Simulation summary

compound  system  theory  remark  reaction energy at infinite separation of the adsorbed species [eV]
reaction Ru(PhEt)(chd)* + O* → Ru(PhEt)* + cyclo[CH(O)CH2CH2CHCHCH]* on Ru(0001)  PhEt: ethylbenzene, chd: 1,3-cyclohexadiene  rev-vdW-DF2  this method puts whole depositions too far uphill  -1.38
H2* → 2 H* on F-precovered Mo(321) (10.8 F/nm²)  slab cell with a surface area of 1.11 nm²  rev-vdW-DF2  not checked against measurements  -0.46